amorphous In-Ga-Zn oxide (In:Ga:Zn = 2:1:3), O atom (bonded to 4 Zn; 3.05 Å from the defect) at an O vacancy (charge +2; the missing O was bonded to 1 In, 1 Ga and 2 Zn; nearest metals Zn at 2.2 Å, Ga at 2.3 Å, Zn at 2.4 Å, In at 2.6 Å and Zn at 3.4 Å)
functional: LAK on r2SCAN geometries
remark: such values missed their lab check; a learned potential made the glass
C_Q (e²qQ/h) of ¹⁷O: -1.77 MHz